First-principles data

compound & symmetry & system & theory & remark & result \\
\hline
In3As2Sb & Cmc2_1 & (110)-oriented surface, 13.0 Å film & r2SCAN & - & average nearest-neighbor distance ⟨dNN⟩ 2.651 angstrom; separation of the film's two opposite outermost atomic planes 12.85 angstrom; minimum interatomic distance 2.563 angstrom \\
Bi2Te & P-3m1 & Mn on the Bi site (Mn_Bi) (site 2 of 3), 1 in 24 & r²SCAN+D3(BJ) & doubtful: the moment doesn't fit the electron count, so bands are partly filled on this k-mesh & calculated energy gap between occupied and unoccupied states 0.000 eV \\
MnCu2Al Heusler alloy & Fm-3m & - & PBEsol+DMFT & - & maximum dynamically screened moment of a d shell in the paramagnetic state 3.250 Bohr magnetons; largest instantaneous d-shell magnetic moment 3.440 Bohr magnetons \\
Na3BrI2 & Immm & - & MACE-MPA-0 (machine-learned potential) & - & cell volume per atom 32 Å³ per atom \\
PtNi2 & - & (001) film, about 11 Å thick, with Cu for the outermost Ni & PBEsol & doubtful & magnetization M 0.5 μB/atom \\
NiSnBi & - & (11-20) film, about 8 Å thick (on the ordered crystal's own axes), with Sb for the outermost Sn & r2SCAN & doubtful & density of electronic states g(E) within roughly 0.2 eV on either side of the Fermi level 0.414 states/eV per atom \\
Pd3Se2 & R32 & neutral interstitial Se (Se_i), 45-atom cell, Pd-rich & r2SCAN & - & formation energy 2.7 eV \\
LaNiO2 & P4/mmm & Ag on the Ni site (Ag_Ni), 1 in 8 & PBEsol & doubtful & ΔE_sub 1.1 eV \\
RuIrO4 & Cmmm & (010)-oriented surface, 12.6 Å film & vdW-DF2 & - & work function Φ 6.3 eV \\
Sc4SbTe3 & Cmmm & - & SevenNet-l3i5 (machine-learned potential) & - & cell volume per atom 26 Å³ per atom \\
La2Au3Al4Ge & P-4m2 & - & BEEF-vdW & - & density of electronic states g(E) within roughly 0.4 eV on either side of the Fermi level 0.425 states/eV per atom \\
IrBiP & P2_1/c & (010)-oriented surface, 9.4 Å film & HSE06 & doubtful: it includes the strain energy of another functional's geometry & surface energy γ 1.2 J/m^2 \\